First-principles data

With rev-vdW-DF2, we obtain for SiHCH<sub>3</sub>* → CH<sub>3</sub>* + SiH* on the Si-terminated TiSi(210) surface (b < c < a) a C-Si distance in the transition state (breaking bond) of 2.93 Å, a magnitude of the transition state's imaginary frequency (rigid slab) of 86 cm-1, a net Bader charge on the adsorbate in the transition state of -0.71 e and a zero-point correction to the forward barrier of -0.10 eV.

With rev-vdW-DF2, we obtain for the dissociation of adsorbed SiBr<sub>3</sub>CH<sub>3</sub> into adsorbed SiBr<sub>3</sub> and CH<sub>3</sub> on the Si-terminated (112) surface of tetragonal WSi<sub>2</sub> a C-Si distance in the transition state (breaking bond) of 2.33 Å, a magnitude of the transition state's imaginary frequency (rigid slab) of 504 cm-1, a net Bader charge on the adsorbate in the transition state of -0.37 e and a zero-point correction to the forward barrier of -0.06 eV.

With rev-vdW-DF2, we obtain for SiH<sub>3</sub>CH<sub>2</sub>CHCH<sub>2</sub>* → CH<sub>2</sub>CHCH<sub>2</sub>* + SiH<sub>3</sub>* on Si-terminated CoSi<sub>2</sub>(111) a C-Si distance in the transition state (breaking bond) of 2.38 Å, a magnitude of the transition state's imaginary frequency (rigid slab) of 219 cm-1, a net Bader charge on the adsorbate in the transition state of -0.74 e and a zero-point correction to the forward barrier of -0.06 eV.

Calculations on SiHCH<sub>3</sub>* → CH<sub>3</sub>* + SiH* on Si-terminated TaSi<sub>2</sub>(10-12) with rev-vdW-DF2 yield a C-Si distance in the transition state (breaking bond) of 2.44 Å, a magnitude of the transition state's imaginary frequency (rigid slab) of 148 cm-1, a net Bader charge on the adsorbate in the transition state of -0.38 e and a zero-point correction to the forward barrier of -0.03 eV.

With rev-vdW-DF2, we obtain for the reaction cyclo[C(CH3)(NCH3)N(CH3)Si]* → SiN(C(CH3)(NCH3))(CH3)* on Ru(10-11) (remark: DFT didn't follow the whole path) a C-Si distance in the transition state (breaking bond) of 2.50 Å, a magnitude of the transition state's imaginary frequency (rigid slab) of 94 cm-1, a net Bader charge on the adsorbate in the transition state of 0.25 e and a zero-point correction to the forward barrier of -0.01 eV.

With rev-vdW-DF2, we obtain for the elementary step SiC* → C* + Si* on IrAl(110) (Al/Ir-terminated) a C-Si distance in the transition state (breaking bond) of 2.55 Å, a magnitude of the transition state's imaginary frequency (rigid slab) of 102 cm-1, a net Bader charge on the adsorbate in the transition state of -0.94 e and a zero-point correction to the forward barrier of -0.03 eV.

Calculations on SiF<sub>3</sub>CH<sub>3</sub>* dissociation into CH<sub>3</sub>* and SiF<sub>3</sub>* on W(110) with rev-vdW-DF2 (remark: DFT didn't follow the whole path) yield a C-Si distance in the transition state (breaking bond) of 1.92 Å, a magnitude of the transition state's imaginary frequency (rigid slab) of 83 cm-1, a net Bader charge on the adsorbate in the transition state of -0.62 e and a zero-point correction to the forward barrier of -0.04 eV.

Calculations on SiC* -> C* + Si* on Al-terminated Al<sub>3</sub>Ta(110) with rev-vdW-DF2 yield a C-Si distance in the transition state (breaking bond) of 2.94 Å, a magnitude of the transition state's imaginary frequency (rigid slab) of 101 cm-1 and a zero-point correction to the forward barrier of -0.01 eV.

Calculations on the transfer of SiH<sub>2</sub> from adsorbed cyclo[C(CH<sub>2</sub>CH<sub>3</sub>)(SiH<sub>2</sub>)CHCHCHCH] to the (Ni,Si)-terminated (111) face of NiSi to leave an adsorbed EtCp ligand with rev-vdW-DF2 (remark: a lower path, on which other bonds change too, may exist) yield a C-Si distance in the transition state (breaking bond) of 2.47 Å, a magnitude of the transition state's imaginary frequency (rigid slab) of 53 cm-1, a net Bader charge on the adsorbate in the transition state of -0.17 e and a zero-point correction to the forward barrier of -0.01 eV.